Computed values

Formula, Space group, Case, Method, Remark, Result
PtAcGeO6, P312, -, r2SCAN meta-GGA, -, magnetisation 0.095 T; spin polarisation at Fermi level -98 %
Mn6O7F5, P1, -, r2SCAN+U, -, electron mass (at 16° from [1−10]) 0.51 m_e; electron mass (at 16° from [110]) 2.7 m_e
SnCoMgF6, P312, -, r2SCAN+U, -, field gradient Vzz (Mg) 0.40 ×10²¹ V/m²; field gradient's asymmetry (Mg) 0.00; quadrupole coupling size (Mg) 1.94 MHz; highest NQR line (Mg) 0.582 MHz; field gradient Vzz (Co) 9.66 ×10²¹ V/m²; field gradient's asymmetry (Co) 0.00
C11H16BNO4, P21, -, r2SCAN+rVV10, -, formation energy -0.4 eV per atom
YMgAu2Zn2, P-3m1, -, r2SCAN meta-GGA, -, volume 19 Å³ per atom
C10H10N4, P-1, -, r2SCAN+rVV10, -, elastic constant (C44) 15.3 GPa; elastic constant (C55) 7.5 GPa; elastic constant (C66) 8.7 GPa; elastic constant (C14) 1.0 GPa; elastic constant (C15) -0.2 GPa; elastic constant (C16) 0.0 GPa
Rh5CrV2, Pbam, -, r2SCAN meta-GGA, -, mean Bader charge (V) 1.22 e; mean Bader charge (Cr) 0.82 e; mean Bader charge (Rh) -0.65 e
Ga2MgTe4, P-42m, -, r2SCAN+rVV10, -, energy above hull 20 meV/atom; cohesive energy 3.11 eV/atom; density 5.03 g/cm³; formation energy with spin-orbit coupling -0.544 eV/atom
Sr10Mg2Fe3Mo5O30, P-1, -, r2SCAN+U, -, nearest neighbours (Mo–O) 1.88 Å; nearest neighbours (Fe–O) 1.95 Å; nearest neighbours (Mg–O) 2.02 Å; nearest neighbours (Sr–O) 2.56 Å
VMgCsBr6, C2, -, r2SCAN+U+rVV10, -, hole mass (at 4° from a) 9.9 m_e; hole mass (along b) 10 m_e; hole mass (at 4° from the normal to the ab plane) 50 m_e
C9H20ClO3PV, P-1, -, r2SCAN+rVV10, -, "electrons per atom (filled shells, V 3d) 3.1; band centre from the valence band top (filled shells, V 3d) -3.17 eV; electrons per atom (filled shells, H 1s) 0.6; band centre from the valence band top (filled shells, H 1s) -5.39 eV; electrons per atom (filled shells, C 2p) 3.1; band centre from the valence band top (filled shells, C 2p) -5.42 eV"
CoMg2LaSr, P4/mmm, -, r2SCAN meta-GGA, -, log moment slope with log volume 3.02; hydrostatic bulk modulus 33.0 GPa
CoSrC, P2_1/c, -, r2SCAN meta-GGA, -, sunlight absorbed by an opaque piece 54 %; daylight through a 10 nm film 34 %; width of hyperbolic range 0.00 eV; mean interband ε2 from 800 to 2500 nm 24
Rb3YB2O6, P-3m1, -, r2SCAN meta-GGA, -, electron mass (in the ab plane) 0.68 m_e; electron mass (along c) 0.42 m_e
Zr2Sc2N3, C2/m, -, r2SCAN meta-GGA, "metallic, and in good metals electrons carry most of the heat", electronic thermal conductivity by Wiedemann Franz at 300 K 19 W/(m K); bulk over shear modulus 1.55; longitudinal sound speed 7.77 km/s; transverse sound speed 4.58 km/s; mean sound speed 5.08 km/s; Debye temperature 634 K; minimum lattice thermal conductivity 1.7 W/(m K)
PdRuV6, Pm-3, -, r2SCAN meta-GGA, "metallic, and in good metals electrons carry most of the heat", electronic thermal conductivity by Wiedemann Franz at 300 K 27 W/(m K); bulk over shear modulus 2.16; longitudinal sound speed 6.82 km/s; transverse sound speed 3.65 km/s; mean sound speed 4.07 km/s; Debye temperature 510 K; minimum lattice thermal conductivity 1.4 W/(m K)
Hf2Sc3Sb3, P6_3/mcm, -, r2SCAN meta-GGA, -, "electrons per atom (filled shells, Sb 5p) 3.7; band centre from the Fermi level (filled shells, Sb 5p) -3.69 eV"
PdCd2K3F9, P-3m1, -, r2SCAN meta-GGA, -, electron density of states mass 3.0 m_e; effective density of conduction states at 300 K 1.3e+20 per cm³; distance to the next conduction band of its spin 0.15 eV; hole mass 3.1 m_e; hole density of states mass 7.6 m_e; effective density of valence states at 300 K 5.2e+20 per cm³
Al7Ag2Y3, R-3m, -, r2SCAN meta-GGA, -, interband ε2 (0.5 eV) 46; interband ε2 (0.75 eV) 24; interband ε2 (1 eV) 24; interband ε2 (1.25 eV) 26; interband ε2 (1.5 eV) 28; interband ε2 (2 eV) 30
AlCoFeGe, P4mm, -, HSE06 hybrid DFT, -, theoretical band gap 0.0 eV
Ir5Sc2Ge, Pbam, -, r2SCAN meta-GGA, -, states at Fermi level with spin-orbit coupling 0.29 per eV per atom
C8H9BrN2O4, P-1, -, r2SCAN+rVV10, -, theoretical least direct gap 2.07 eV
Rh3Co2La2B4, Fmmm, -, r2SCAN meta-GGA, -, elastic constant (C11) 318 GPa; elastic constant (C12) 126 GPa; elastic constant (C13) 109 GPa; elastic constant (C22) 288 GPa; elastic constant (C23) 123 GPa; elastic constant (C33) 340 GPa
NaLiCO3, P-6, -, r2SCAN meta-GGA, -, "electrons per atom (filled shells, C 2p) 1.4; band centre from the valence band top (filled shells, C 2p) -6.02 eV; electrons per atom (filled shells, O 2p) 4.9; band centre from the valence band top (filled shells, O 2p) -3.12 eV"
Sn2AsP, Amm2, 119Sn Mössbauer spectroscopy, r2SCAN meta-GGA, -, mean isomer shift against CaSnO3 or SnO2 2.44 mm/s
SrAgHg2F8, I-4m2, -, HSE06 hybrid DFT, -, sizes of the largest moments within atomic spheres (Ag) 0.69 μB
LaY5Cu4, P4/mmm, -, r2SCAN meta-GGA, -, colour CIELAB (L*) 78; colour CIELAB (a*) 0.00; colour CIELAB (b*) 9; colour CIELAB (C*) 9
Nb2Tl5Cl12, C2/m, -, r2SCAN+rVV10, -, mean Bader basin volume (Tl) 30.9 Å³; mean Bader basin volume (Nb) 12.7 Å³; mean Bader basin volume (Cl) 29.0 Å³
Mg5I2O12, P1, -, HSE06 hybrid DFT, -, theoretical band gap 4.5 eV
UNaRb2Cl6, P2_1/c, -, r2SCAN+U, -, "band centre from the valence band top (filled shells, Cl 3p) -4.06 eV"
Re3MgLa5O16, P-1, -, HSE06 hybrid DFT, -, sizes of the largest moments within atomic spheres (Re) 0.88 μB
AlY4La, P4/mmm, -, r2SCAN meta-GGA, -, states at the Fermi level per eV per atom of its element (La 5d) 0.71; states at the Fermi level per eV per atom of its element (La 4f) 0.083; states at the Fermi level per eV per atom of its element (Y 4d) 0.67; states at the Fermi level per eV per atom of its element (Al 3p) 0.25